{"compound": "wurtzite gallium nitride", "space_group": "P63mc, no. 186", "system": "complex of Fe on the Ga site and a N vacancy defect, charge +1, spin 5/2, about Cs symmetry, nucleus: Ga with 3 N at 1.92 Å, 3.23 Å from the atom with the most spin", "method": "DD-PBE0 on HSE06 geometries", "remark": "the isotropic part lacks core polarization", "Fermi contact term for ⁶⁹Ga [MHz]": 11.5, "anisotropic part (A∥ − a_iso)/2 of the ⁶⁹Ga hyperfine interaction [MHz]": 1.88}